crystal & case & functional & intra-adsorbate Cu–O bond length [Å] \\
\hline
Cu(CH3N(CH3)CH2C(CH3)O)(dmap) adsorbed on Cu(111) & dmap: 1-dimethylamino-2-propoxide & rev-vdW-DF2 & 2.09 \\